monoclinic TaNbNiP (#11) by r2SCAN => first-neighbor distance r(Ni–P) 2.19 Å, first-neighbor distance r(Nb–P) 2.59 Å, first-neighbor distance r(Ta–P) 2.59 Å
orthorhombic CaLaON (#57) by r2SCAN => EFG V_zz (Ca) 2.85 ×10²¹ V/m², EFG asymmetry parameter η at the Ca site 0.37, Ca quadrupolar coupling magnitude 2.81 MHz, maximum calcium nuclear quadrupole resonance (NQR) frequency 0.593 MHz, EFG V_zz (La) 13.7 ×10²¹ V/m², EFG asymmetry parameter η at the La site 0.78
monoclinic La2Sc3Si4 (#14) by r2SCAN => Fermi-level DOS projected onto La 5d orbitals (per eV per La atom) 1.02, Fermi-level DOS projected onto La 4f orbitals (per eV per La atom) 0.090, Fermi-level DOS projected onto Sc 3d orbitals (per eV per Sc atom) 1.24, Fermi-level DOS projected onto Si 3p orbitals (per eV per Si atom) 0.21
Rb2TcCl6 (I4/mmm) by r2SCAN+rVV10 => magnetic ordering temperature in the mean-field approximation 20 K, T_CW -58 K, magnon bandwidth W 6.7 meV, maximum magnon propagation speed 5.0 km/s, slowest magnon speed 0.40 km/s
orthorhombic Gd3UO4Br4 (#38) by r2SCAN+rVV10 => enthalpy of formation -3.09 eV per atom
cubic CaLa2O4 (#227) by r2SCAN => ΔE(VB1–VB2) 0.00 eV
triclinic Ag2CuHgCl6 (#1) by r2SCAN+rVV10 => enthalpy of formation -0.73 eV per atom
SrMgAu4Zn2 (R-3m) by r2SCAN => EFG V_zz (Sr) -2.03 ×10²¹ V/m², EFG asymmetry parameter η at the Sr site 0.00, Sr quadrupolar coupling magnitude 15.0 MHz, maximum strontium nuclear quadrupole resonance (NQR) frequency 2.50 MHz, EFG V_zz (Mg) 0.23 ×10²¹ V/m², EFG asymmetry parameter η at the Mg site 0.00